Within rev-vdW-DF2, Al(CH3CH(CH3)O)Cl adsorbed on Al-terminated γ-TiAl(110) (remark: this method missed its lab check) is found to have an E_form (ref. Al(s), CH₄(g), H₂O(g), HCl(g), H₂(g)) of -1.69 eV. Within rev-vdW-DF2//r²SCAN+rVV10, the reaction Hf(CH3COO)* + 3 F* → Hf vacancy + HfF3(CH3COO)(g) at a top Hf atom (originally bonded to already come out onto the surface, 6.3 Å from its site, and has 6 F) on fluorinated m-HfO₂(1̄11), F areal density 18.3 × 10¹⁴ cm⁻² (in a rebuilt form of the surface, 1.31 nm² cell) (remark: not checked against measurements; a state may be metastable; the surface has many rebuilt forms, and lower ones may exist; the surface is metastable, as it has a lower form) is found to have a ΔE_des of the etch product of 2.45 eV. Within DFT-PBEsol, La-doped rocksalt Al₀.₆₇Sc₀.₃₃N with 8.33% of the cation sites substituted (stress-free, one quasi-random Al28Sc16La4N48 cell) (remark: not checked against measurements) is found to have a cell parameter a of 4.362 Å. A C substitutional on Si (C_Si) in beta-Si₃N₄ (charge +1, spin 1/2, about Cs symmetry) was studied in DD-PBE0 on HSE06 geometries, where its total carbon spin population equals 0.00 electrons, its total nitrogen spin population equals 0.98 electrons and its total silicon spin population equals 0.02 electrons. Within DFT (r2SCAN), Si at the symmetric [12̄10] tilt grain boundary with (202̄1) boundary plane in hcp Ru (most stable site, one solute atom per 0.72 nm²) is found to have a d_min(Si-Ru) at the Si solute of 2.40 Å, an atoms-in-molecules (AIM) charge of the Si solute atom of 0.47 e and a Voronoi polyhedral volume of the Si solute atom of 13.3 Å^3. the gas-phase dissociative electron attachment e⁻ + YCl2Br → YClBr + Cl⁻ was studied in PBE0-D3(BJ)//ωB97X-D3(BJ) (remark: not checked against measurements), where its Eth (thermochemical, 0 K) equals 1.72 eV. Within rev-vdW-DF2, the reaction cyclo[CCHCHCHCH]* → CHCHCHCCH* on Si-terminated MnP-type RhSi(011) (axes b < a < c) is found to have a length of the breaking C-C bond at the TS of 2.27 Å, an imaginary frequency of the transition state (magnitude, rigid slab) of 299 cm⁻¹, a total net Bader charge of the adsorbed species in the TS geometry of -1.24 e and a ZPE correction to the forward barrier of -0.08 eV. Within hybrid DFT (HSE06), Hf-doped wurtzite AlN with Hf on 6.25% of cation sites and charge-compensating vacancies on 2.08% of cation sites (stress-free, one quasi-random Al44Hf3N48 cell, single domain) (remark: the same calculation in r2SCAN+rVV10 missed its lab check) is found to have a piezoelectric charge constant d33 of 7.2 pm/V, a piezoelectric charge constant d31 of -2.7 pm/V, a piezoelectric charge constant d15 of -2.9 pm/V and a piezoelectric strain coefficient d33,f of a laterally clamped film, along c of 5.34 pm/V.